Calculations on Al5As3Se3 in Pmm2 with PBEsol, with HSE06's band energies yield a hole transport lifetime τtr of 5 fs, a mobility of holes along the most favourable axis, computed using full matrix elements of 21 cm² V⁻¹ s⁻¹, an absolute value of the Seebeck coefficient S at p = 10¹⁸ cm⁻³ (p-type, same model) of 530 uV/K, a HSE06 valence-band density-of-states mass of 2.37 mₑ, a weighted electron mobility μ(m*_DOS/me)^(3/2) of 77 cm² V⁻¹ s⁻¹ and a hole mobility weighted by the density-of-states effective mass to the power 3/2 of 31 cm² V⁻¹ s⁻¹. With PBEsol, with HSE06's band energies, we obtain for calcium aluminum phosphide (CaAl2P2) in P63/mmc, no. 194 a hole transport lifetime τtr of 56 fs, a μh along c (tetragonal, trigonal or hexagonal) of 700 cm² V⁻¹ s⁻¹, a mobility of holes along the most favourable axis, computed using full matrix elements of 700 cm² V⁻¹ s⁻¹, an absolute value of the Seebeck coefficient S at p = 10¹⁸ cm⁻³ (p-type, same model) of 310 uV/K, a HSE06 valence-band density-of-states mass of 0.37 mₑ and a basal-plane electron mobility (tetragonal, trigonal or hexagonal crystal) of 200 cm² V⁻¹ s⁻¹.